DFT results

Formula, Symmetry, Case, Theory, Elastic modulus C33 [GPa], Elastic modulus C44 [GPa], Poisson's ratio (Voigt–Reuss–Hill average), v_L (polycrystal) [km s⁻¹], Transverse sound velocity v_t of the polycrystalline aggregate [km s⁻¹], θ_D^el [K]
tetragonal Pt5Li, "P4/mmm, No. 123", on the lattice of Pt5Cu, HSE06, 123.5, 64.21, 0.326, 3.315, 1.683, 229.7